Q: What does DFT (r2SCAN) give for the Ta-O pair (Ta on Mo's site and interstitial O) in Mo (Im-3m) (108-site supercell, 2.12 Å apart, sharing 2 host neighbours, O beside 3 Mo)?
A: The shortest O-Mo interatomic distance is 1.95 Å.